Computed values

Compound, System, Theory, Remark, Result
"GaP:Ge (F-43m, N_Ge = 3.9×10²⁰ cm⁻³, 1.56% of P sites)", "periodic array of neutral dopants, at the undoped r2SCAN lattice, no spin-orbit coupling", TASK on r2SCAN geometries, not checked against measurements, "rigid-band Fermi energy measured downward from the valence band edge of the dopant-free host at matched hole density 0.145 eV; electronic density of states at EF from the undoped band structure, held rigid with the same number of valence band holes 4e+21 per eV per cm³"
ZnTe (F-43m) with Na on 6.25% of the Zn sites (1.1×10²¹ cm⁻³), "periodic array of neutral dopants, at the undoped r2SCAN+rVV10 lattice, no spin-orbit coupling", HSE06 on r2SCAN geometries, not checked against measurements, depth of the Fermi level below the VBM 0.222 eV; EC − EF 2.534 eV
Si (Fd-3m) with Be on 3.12% of the Si sites (1.5×10²¹ cm⁻³), "periodic array of neutral dopants, at the undoped r2SCAN lattice, no spin-orbit coupling", LAK on r2SCAN geometries, not checked against measurements; the band is ill-defined at some k-points; the Fermi level is uncertain, depth of the Fermi level below the VBM 0.620 eV; EC − EF 1.602 eV
P-4m2 InAlP2 with 3.4×10²⁰ Mg atoms/cm³ occupying 3.12% of the Al positions, "ordered alloy, periodic array of neutral dopants, at the undoped r2SCAN lattice, no spin-orbit coupling", TASK on r2SCAN geometries, not checked against measurements, hole Fermi energy (Ev − EF) with the acceptors replaced by host atoms and their holes compensated by jellium 0.155 eV
S-site-doped 2H-WS2 (P63/mmc) with an atomic ratio Sb/(S + Sb) of 1% (3.7×10²⁰ cm⁻³), "bulk layered crystal, periodic array of neutral dopants, at the undoped r2SCAN+rVV10 lattice, no spin-orbit coupling", TASK on r2SCAN+rVV10 geometries, not checked against measurements, hole Fermi energy (Ev − EF) with the acceptors replaced by host atoms and their holes compensated by jellium 0.279 eV
"Cd-substituted InAlP2 (P-4m2, 12.5% of the Al sublattice, dopant concentration 1.4×10²¹ cm⁻³)", "ordered alloy, periodic array of neutral dopants, at the undoped r2SCAN lattice, no spin-orbit coupling", HSE06 on r2SCAN geometries, not checked against measurements, hole Fermi energy (Ev − EF) with the acceptors replaced by host atoms and their holes compensated by jellium 0.317 eV
AlP (F-43m) with Mg on 6.25% of the Al sites (1.5×10²¹ cm⁻³), "periodic array of neutral dopants, at the undoped r2SCAN lattice, no spin-orbit coupling", HSE06 on r2SCAN geometries, not checked against measurements, "rigid-band Fermi energy measured downward from the valence band edge of the dopant-free host at matched hole density 0.216 eV; electronic density of states at EF from the undoped band structure, held rigid with the same number of valence band holes 1e+22 per eV per cm³"
"BAs:Zn (F-43m, N_Zn = 5.7×10²⁰ cm⁻³, 1.56% of B sites)", "periodic array of neutral dopants, at the undoped r2SCAN lattice, no spin-orbit coupling", TASK on r2SCAN geometries, not checked against measurements, "rigid-band Fermi energy measured downward from the valence band edge of the dopant-free host at matched hole density 0.285 eV; electronic density of states at EF from the undoped band structure, held rigid with the same number of valence band holes 3.1e+21 per eV per cm³"
"InAlP2 (P-4m2) with C replacing 6.25% of the P atoms, i.e. 1.4×10²¹ C atoms per cm³", "ordered alloy, periodic array of neutral dopants, at the undoped r2SCAN lattice, no spin-orbit coupling", DFT-r2SCAN, not checked against measurements, hole Fermi energy (Ev − EF) with the acceptors replaced by host atoms and their holes compensated by jellium 0.293 eV
"CdTe:Cu (F-43m, N_Cu = 9.0×10²⁰ cm⁻³, 6.25% of Cd sites)", "periodic array of neutral dopants, at the undoped r2SCAN+rVV10 lattice, no spin-orbit coupling", HSE06 on r2SCAN geometries, not checked against measurements, "rigid-band Fermi energy measured downward from the valence band edge of the dopant-free host at matched hole density 0.206 eV; electronic density of states at EF from the undoped band structure, held rigid with the same number of valence band holes 6.9e+21 per eV per cm³"